Computed values

crystal; symmetry; case; theory; substitutional energy [eV]
V₃TaNb₂C₆; P1̄, No. 2; niobium-site zirconium (Zr_{Nb}), substituted fraction x = 1/4; DFT (PBEsol); -0.4